First-principles data

Calculations on a bilayer of GaSe-type GaInS2 (S-In-Ga-S from the bottom) on PtSe2 in AbC BccB stacking (sites lettered from the bottom, anions in capitals, strained to a common lattice) with r²SCAN+rVV10 (remark: not checked against measurements) yield an energy relative to AbC AbbA stacking of -3.46 meV per unit cell, a d_int (distance between the layers' facing atomic planes) of 3.126 angstrom, an electrostatic potential of the top vacuum region relative to the bottom one of 432.0 mV, a rigid-layer shear mode frequency of 13.8 cm^-1, an interlayer breathing mode of rigid layers of 27.0 cm^-1 and an interlayer charge transfer (electrons moved from the lower to the upper layer) of -0.50 ×10¹² cm⁻².